DFT results

crystal; space group; case; theory; result
Mg3RhCu2; P-3m1; -; r²SCAN+D3(BJ)-ATM; N(E) within ~0.2 eV of EF 0.369 states/eV per atom
Mg4Co; C2/c; (001) face, 3.9 Å thick layer; rMS-RPBEl; "N(E) within ~0.2 eV of EF 0.637 states/eV per atom; spin polarisation in the vicinity of the Fermi level -15.76 %; largest atomic spin magnetic moment 1.470 μ_B"
SrLaAgIn; F-43m; -; HSEsol+SOC; "N(E) within ~0.2 eV of EF 0.635 states/eV per atom; Fermi-surface average of vF 4.628 10⁵ m/s"
ScFeSi; P4/nmm; (100) face, 5.8 Å thick layer; DFT-r2SCAN; N(E) within ~0.2 eV of EF 1.009 states/eV per atom
Fe2C; -; (010) slab, thickness ≈ 10 Å, Cr substituted for the outermost Fe; DFT-PBEsol; "N(E) within ~0.2 eV of EF 0.857 states/eV per atom; spin polarisation in the vicinity of the Fermi level -11.35 %"
AgCuNiSn; R-3m; (10-10) face, 6.3 Å thick layer; DFT-r2SCAN; N(E) within ~0.2 eV of EF 0.508 states/eV per atom
Sr2Ir; Fm-3m; (110) face, 7.6 Å thick layer; DFT-r2SCAN; N(E) within ~0.2 eV of EF 0.793 states/eV per atom
Rh5Cu; P4/mmm; (110) surface, 7.6 Å film; DFT-HSE06; N(E) within ~0.2 eV of EF 1.070 states/eV per atom